Computed values

## homogeneous gas-phase protolytic reaction between Si(CH$_{3}$)$_{4}$ and CH$_{3}$OH producing Si(CH$_{3}$)$_{3}$(OCH$_{3}$) and CH$_{4}$
r2SCAN-D4//ωB97X-D3(BJ) results
remark: the same calculation in ωB97M-V missed its lab check on activation energies
activation enthalpy at 298 K (from separated reactants, singlet path): 175.4 kJ/mol

## BP (F-43m) with S on 1.56% of the P sites (6.7×10²⁰ cm⁻³), periodic array of neutral dopants, at the undoped r2SCAN lattice, no spin-orbit coupling
HSE06 on r2SCAN geometries results
remark: not checked against measurements
dopant scattering potential for electrons (rms matrix element times cell volume, between states 0.69 Å⁻¹ apart and 0.04 eV from the band edge): 5 eV Å³

## zinc-blende BAs, diffusion of interstitial Au, path: the lowest for long-range travel, charge +1
PBEsol results
remark: not checked against measurements
migration barrier: 0.81 eV
migration volume (positive if pressure raises the barrier): 4.3 Å³
slope of the migration barrier with tensile biaxial strain in the (001) plane (minimum over orientations): -88 meV/%
slope of the migration barrier with tensile biaxial strain in the (001) plane (maximum over orientations): 8 meV/%
slope of the migration barrier with tensile strain under uniaxial stress along [110] (minimum over orientations): -98 meV/%
slope of the migration barrier with tensile strain under uniaxial stress along [110] (maximum over orientations): 106 meV/%

## rutile SnO2 in P42/mnm, Sc on Sn's site, net spin 1 μB at charge 0 and 0 μB at charge -1
r2SCAN results
remark: depends on the cell's size; such values missed their lab check
relaxation energy (charge 0, from the geometry of charge -1): 0.29 eV
Huang Rhys factor (charge 0, from the geometry of charge -1): 4.0
effective phonon energy (charge 0, along the 0/-1 configuration coordinate): 27 meV
relaxation energy (charge -1, from the geometry of charge 0): 0.30 eV
Huang Rhys factor (charge -1, from the geometry of charge 0): 4.1
effective phonon energy (charge -1, along the 0/-1 configuration coordinate): 35 meV

## regular Si-Si bond with added H and OH near the interface of SiO2 on Si0.5Ge0.5(001) strained to Si, 1.6 Å into the Si0.5Ge0.5 from interface 1
HISS results
remark: one site in one model; a lower structure may be missing; its depth differs with its charge; not checked against measurements
passivation reaction energy (negative if exothermic) exchanging atoms with H2 molecules and O2 molecules (Fermi level at mid-gap of Si0.5Ge0.5): -2.99 eV
passivation reaction energy (negative if exothermic) from H2O (Fermi level at mid-gap of Si0.5Ge0.5): -0.23 eV

## reaction Ir(C2H4)2Cp(g) + 16/5 N2H4(g) → Ir(s) + 32/5 HCN(g) + 9/2 H2(g) + 13/5 CH4(g)
RPBE//rev-vdW-DF2 results
remark: this method missed its lab check, putting depositions too far uphill
electronic reaction energy: 2.36 eV
reaction free energy with each gas at 1 bar (200 °C): -5.60 eV
reaction free energy with each gas at 1 bar (300 °C): -6.93 eV
reaction free energy with each gas at 1 bar (400 °C): -8.27 eV

## polar o-ZrO$_{2}$ co-doped on the cation sublattice with Sr (6.25%) and W (6.25%), stress-free, one quasi-random Zr28Sr2W2O64 cell
r2SCAN results
remark: not checked against measurements; uncertain, as one strain is very soft
Hill bulk modulus: 131 GPa
Hill shear modulus: 82 GPa

## the 180° domain wall on (100) in polar orthorhombic (Pca21) ZrO2, with the tetragonal pattern kept and the polar layers in register, strained across the polar axis by -3% along a and 0% along b
HSE06 on r2SCAN+rVV10 geometries results
remark: not checked against measurements
calculated band gap (of a single domain, on the supercell's k-mesh): 5.56 eV
calculated band gap (with the walls, on the supercell's k-mesh): 5.37 eV
valence band edge relative to a single domain's: 0.05 eV
conduction band edge relative to a single domain's: -0.14 eV